Calculated properties

The initial uptake of GeH4 with no inhibitor on Si(100)-(2×1), with one H on each dimer atom versus amorphous SiO2 with 4.1 OH per nm² (precursor at 10 Pa) was studied in transition-state theory on ωB97M-V//r2SCAN+rVV10 (no better than guessing on published processes) (remark: r2SCAN+rVV10 missed its lab check on sticking probabilities; first steps on ideal surfaces, not a film's selectivity; one patch of a glass that a learned potential made; the reference surface relaxed to a lower form; the slab has a lower form; this approach missed its lab check on selectivity), where its log10 of the uptake rate on hydrogen-terminated silicon relative to SiO2 at 400 °C equals -5.8, its log10 of the uptake rate on hydrogen-terminated silicon relative to SiO2 at 500 °C equals -4.9 and its log10 of the uptake rate on hydrogen-terminated silicon relative to SiO2 at 600 °C equals -4.2.